DFT results

Q: What does B2GP-PLYP-D3(BJ)//ωB97X-D3(BJ) give for the gas-phase dissociative ionization e⁻ + RhMe(CO)2 → Rh(CO)2⁺ + CH3 + 2 e⁻ (remark: not checked against measurements; a ground state's spin is unsure)?
A: The thermochemical threshold at 0 K is 10.26 eV.

Q: What does ωB97M-V//ωB97X-D3(BJ) give for the gas-phase dissociative ionization e⁻ + Me2NNH2 → (CH3)2NNH⁺ + H + 2 e⁻ (parent molecule: 1,1-dimethylhydrazine)?
A: The thermochemical threshold at 0 K is 9.89 eV.

Task: estimate the B2GP-PLYP-D3(BJ)//ωB97X-D3(BJ) result for the gas-phase dissociative ionization e⁻ + InH3(OH2) → InH2(OH2)⁺ + H + 2 e⁻ (remark: not checked against measurements).
Answer: thermochemical threshold at 0 K 8.76 eV

Q: What does B2GP-PLYP-D3(BJ)//ωB97X-D3(BJ) give for dissociative electron ionisation of an isolated GaH(PH3) molecule into GaH⁺, neutral PH3 and 2 outgoing electrons (remark: not checked against measurements)?
A: The thermochemical threshold at 0 K is 8.61 eV.

Q: What does ωB97M-V//ωB97X-D3(BJ) give for the gas-phase dissociative electron attachment e⁻ + TaCl4(NH2) → TaCl3(NH2)⁻ + Cl (remark: not checked against measurements; spin-contaminated)?
A: The thermochemical threshold at 0 K is 2.40 eV.

Task: estimate the PBE0-D3(BJ)//ωB97X-D3(BJ) result for the gas-phase ion-pair formation e⁻ + MoCl3(NMe2) → MoCl2(NMe2)⁺ + Cl⁻ + e⁻ (remark: not checked against measurements).
Answer: thermochemical threshold at 0 K 7.53 eV

Q: What does B2GP-PLYP-D3(BJ)//ωB97X-D3(BJ) give for the gas-phase dissociative electron attachment e⁻ + Rh(hfac)(C2H4) → Rh(hfac)⁻ + C2H4 (hfac: hexafluoroacetylacetonato) (remark: not checked against measurements)?
A: The thermochemical threshold at 0 K is 0.50 eV.

Q: What does r²SCAN-D4//ωB97X-D3(BJ) give for the gas-phase ion-pair formation e⁻ + Mg(NEt2)(OH) → Mg(OH)⁻ + NEt2⁺ (rearranged) + e⁻ (remark: not checked against measurements)?
A: The thermochemical threshold at 0 K is 6.98 eV.

Task: estimate the B2GP-PLYP-D3(BJ)//ωB97X-D3(BJ) result for the gas-phase dissociative ionization e⁻ + InF3(PMe3) → InF3 + PMe3⁺ + 2 e⁻ (remark: not checked against measurements).
Answer: thermochemical threshold at 0 K 9.43 eV

Task: estimate the r²SCAN-D4//ωB97X-D3(BJ) result for the gas-phase dissociative ionization e⁻ + SnMe3(dmp) → SnMe3 + dmp⁺ (rearranged) + 2 e⁻ (dmp: 3-dimethylaminopropyl) (remark: not checked against measurements).
Answer: thermochemical threshold at 0 K 7.74 eV

Q: What does PBE0-D3(BJ)//ωB97X-D3(BJ) give for the gas-phase DEA pathway of ScCl3(OH2) with ScCl3⁻ as the ionic fragment and H2O as the neutral fragment (remark: not checked against measurements)?
A: The thermochemical threshold at 0 K is -0.66 eV.

Q: What does r²SCAN-D4//ωB97X-D3(BJ) give for the gas-phase dissociative electron attachment e⁻ + GeMe3(NCO) → GeMe2(NCO) + CH3⁻ (remark: not checked against measurements)?
A: The thermochemical threshold at 0 K is 3.26 eV.

Task: estimate the CCSD(T)//ωB97X-D3(BJ) result for the gas-phase dissociative electron attachment e⁻ + CH2CHO → CH2=C=O + H⁻ (parent molecule: vinoxy radical) (remark: not checked against measurements).
Answer: thermochemical threshold at 0 K 0.80 eV

Task: estimate the B2GP-PLYP-D3(BJ)//ωB97X-D3(BJ) result for the dipolar dissociation (DD) channel e⁻ + PH2Br → Br⁻ + [PH2]⁺ + e⁻ (gas phase) (remark: not checked against measurements).
Answer: thermochemical threshold at 0 K 9.20 eV

Q: What does CCSD(T)//ωB97X-D3(BJ) give for the gas-phase dissociative ionization e⁻ + W(CO)2(NH3) → W(CO)(NH3) + CO⁺ + 2 e⁻ (remark: not checked against measurements)?
A: The thermochemical threshold at 0 K is 16.14 eV.

Task: estimate the r²SCAN-D4//ωB97X-D3(BJ) result for the gas-phase DEA pathway of Ir(SiH3)(CO) with Ir(SiH3)⁻ as the ionic fragment and CO as the neutral fragment (remark: not checked against measurements).
Answer: thermochemical threshold at 0 K 0.94 eV

Q: What does r²SCAN-D4//ωB97X-D3(BJ) give for the gas-phase dissociative ionization e⁻ + SnH2Ph → SnH2⁺ (as loosely held pieces) + Ph + 2 e⁻ (remark: not checked against measurements)?
A: The thermochemical threshold at 0 K is 9.93 eV.

Task: estimate the B2GP-PLYP-D3(BJ)//ωB97X-D3(BJ) result for the gas-phase dissociative electron attachment e⁻ + La(OMe)3 → La(OMe)2 + OCH3⁻ (remark: not checked against measurements).
Answer: thermochemical threshold at 0 K 3.10 eV

Task: estimate the B2GP-PLYP-D3(BJ)//ωB97X-D3(BJ) result for the gas-phase dissociative ionization e⁻ + GaMe2Et → GaMe2⁺ + C2H5 + 2 e⁻ (remark: not checked against measurements).
Answer: thermochemical threshold at 0 K 8.85 eV

Q: What does CCSD(T)//ωB97X-D3(BJ) give for the gas-phase electron-impact dissociative ionization e + PdO(OH) → Pd(OH)⁺ + O + 2e (remark: not checked against measurements)?
A: The thermochemical threshold at 0 K is 11.85 eV.

Task: estimate the ωB97M-V//ωB97X-D3(BJ) result for the dipolar dissociation (DD) channel e⁻ + B(SiCl3)Cl2 → Cl⁻ + [B(SiCl3)Cl]⁺ + e⁻ (gas phase) (remark: not checked against measurements).
Answer: thermochemical threshold at 0 K 8.71 eV

Q: What does B2GP-PLYP-D3(BJ)//ωB97X-D3(BJ) give for the gas-phase ion-pair formation e⁻ + SiHMe → SiMe⁺ + H⁻ + e⁻ (remark: not checked against measurements)?
A: The thermochemical threshold at 0 K is 9.57 eV.

Task: estimate the ωB97M-V//ωB97X-D3(BJ) result for the gas-phase ion-pair formation e⁻ + MnMe → Mn⁺ + CH3⁻ + e⁻ (remark: not checked against measurements; a ground state's spin is unsure).
Answer: thermochemical threshold at 0 K 8.69 eV

Task: estimate the B2GP-PLYP-D3(BJ)//ωB97X-D3(BJ) result for Cl⁺ fragment ion production via e⁻ + GeCl3(NSi2H6) → GeCl2(NSi2H6) + Cl⁺ + 2e⁻ in the gas phase (remark: not checked against measurements).
Answer: thermochemical threshold at 0 K 16.77 eV